Simulation summary

Calculations on monoclinic SnS2O6F2 (space group P21/c) with r2SCAN+rVV10 yield a gap slope with pressure of 1.0 meV/GPa, a calculated gap slope with log volume of -0.02 eV, a calculated least direct gap slope with log volume of -0.88 eV and a hydrostatic bulk modulus of 19.8 GPa. Calculations on rhombohedral BiMgCo3O8 (space group R-3m) with r2SCAN+U yield a hole mass (in the ab plane) of 3.1 m_e and a hole mass (along c) of 17 m_e. With DFT (r2SCAN), we obtain for rhombohedral Li2BaMg2Si2 (space group R-3m) a mean Bader charge (Li) of 0.84 e, a mean Bader charge (Ba) of 1.23 e, a mean Bader charge (Mg) of 1.48 e and a mean Bader charge (Si) of -2.94 e. With DFT (r2SCAN), we obtain for monoclinic Rb2SnW3O12 (space group C2) an energy above hull of 0.0 meV/atom, a cohesive energy of 5.78 eV/atom, a density of 6.13 g/cm³ and a formation energy with spin-orbit coupling of -2.286 eV/atom. Calculations on tetragonal Ca6As2ON (space group P4/mmm) with DFT (r2SCAN) yield a colour CIELAB (L*) of 48, a colour CIELAB (a*) of -6, a colour CIELAB (b*) of -15 and a colour CIELAB (C*) of 16. With r2SCAN+U, we obtain for monoclinic BaCoTeO5 (space group C2/c) a largest spin moment within a sphere of 2.50 μB. With r2SCAN+rVV10, we obtain for triclinic C11H9F3N4O2 (space group P-1) a hole mass (at 30° from [110]) of 8.9 m_e and a hole mass (along [1−10]) of 14 m_e. Calculations on tetragonal Y5NiZn4 (space group P4/mmm) with DFT (r2SCAN) yield a resistivity times mean free path along worst axis of 19.6 ×10⁻¹⁶ Ω m². With r2SCAN+U, we obtain for orthorhombic NiRhO4 (space group Cmmm) a permittivity at 633 nm (ε1) of -4.9 and a permittivity at 633 nm (ε2) of 12. With DFT (r2SCAN), we obtain for orthorhombic Cr3GeC (space group Cmcm) a shear modulus of 94.4 GPa, a Young's modulus of 231 GPa, a Poisson ratio of 0.22, a density of 6.77 g/cm³, a hydrostatic bulk modulus of 139 GPa and a universal anisotropy index of 0.50. With r2SCAN shifted to the HSE06 gap, we obtain for Cs2Al2Si3O10 (space group Fdd2) an onset of direct absorption at 1 per μm of 7.55 eV, a calculated onset above band gap of 0.96 eV, an onset of direct absorption at 10 per μm of 8.34 eV, a direct absorption at 589 nm of 0.00 per μm and an efficiency of an ideal solar cell 0.5 μm thick by direct absorption of 0.0 %. With r2SCAN+rVV10, we obtain for C7H12O10PbS (space group P-1) a distance to the next valence band of 0.14 eV.